| compound | system | method | remark | result |
|---|---|---|---|---|
| reaction Rh(cod)(Cp)* → Rh(Cp)* + cod* on Rh(211) precovered with 11.2 H per nm² | 1.78 nm² cell, cod: 1,5-cyclooctadiene | RPBE//rev-vdW-DF2 | an adsorbate's ring lies on the surface, and has nearly left its metal; DFT didn't follow the whole path; the reactant is unbound in this method, so this means little | forward activation barrier from the adsorbed reactant 2.15 eV |
| SiH2I2* → SiH2I* + I* on Mo(111) | - | RPBE//rev-vdW-DF2 | it probably has a faster way to split; the saddle is mainly another motion than the bond's breaking; a reactant or product has no intact minimum; further bonds break past the saddle | forward activation barrier from the adsorbed reactant 0.03 eV; energy of the activated complex relative to the reactant in the gas phase -0.17 eV |
| the reaction (CH3)2NNH2* → N(CH3)2* + NH2* on Ru(0001) precovered with 1.9 chd per nm² | 1.59 nm² cell, chd: 1,3-cyclohexadiene | optB88-vdW//rev-vdW-DF2 | the same calculation in rev-vdW-DF2 missed its lab check on clean surfaces' barriers | forward activation barrier from the adsorbed reactant 0.21 eV |